## InGaZnO<sub>4</sub> quenched into the amorphous state at 270 K ps⁻¹, Ga atom (bonded to 4 O; 3.64 Å from the defect) at an O vacancy holding two H (charge +2; as one H on metal and a hydroxyl; the missing O was bonded to 2 In and 2 Ga; nearest metals Ga at 1.8 Å, In at 2.0 Å, Ga at 2.4 Å, In at 2.6 Å and In at 3.7 Å)
LAK on r2SCAN geometries results
remark: such values missed their lab check; a learned potential made the glass
nuclear quadrupole coupling constant C_Q of ⁷¹Ga: -18.1 MHz